DFT results

Sc2GeSiO7 (space group Cm) by DFT-PBEsol → mean electron mass 2.21 m_e
In3AlAs3Sb (space group Pmm2) by DFT-PBEsol → volume 28.4 Å³/atom
MgCaAsI (space group Pmm2, No. 25), +3% (001) biaxial strain, out-of-plane dimension fixed by HSE06@PBE → theoretical smallest direct gap 1.985 eV
Sc5InN6 (space group P4/mmm) by DFT-PBEsol → energy of formation -1.70 eV/atom
AlGa₂BN₄ (space group Pmm2, No. 25) by rVV10 → lowest optical phonon at the zone centre (negative if imaginary) -271.4 cm⁻¹
berlinite AlPO₄, pressurized to 15 GPa by RPBE → mean electron mass 0.47 m_e
B2 RuAl by rSCAN → density of states within about 0.2 eV of the Fermi level 0.764 states/eV per atom, mean Fermi velocity 5.758 10⁵ m/s
double perovskite InCuCs₂Br₆, pressurized to 1.5 GPa by DFT-PBE → volume 31.6 Å³/atom
TaCrO₄ (space group Pmn2₁, No. 31), spins antiparallel between neighbouring (001) planes by DFT (r2SCAN) → largest spin moment on one atom 2.233 μB
TiZrBr₃Cl₃ (space group P31m, No. 157), +1% biaxial strain parallel to (0001) by r2SCAN+rVV10 → net moment 0.04 μB/atom
FeKCl₃ (space group Pnma, No. 62), -1.5% biaxial strain parallel to (010) by MACE-MPA-0 (machine-learned potential) → energy relative to the unstrained cell 1.419 meV/atom, mean in-plane stress, positive in tension -0.610 GPa
Al4P2AsSb (space group Cm) by DFT-PBE → energy of formation -0.43 eV/atom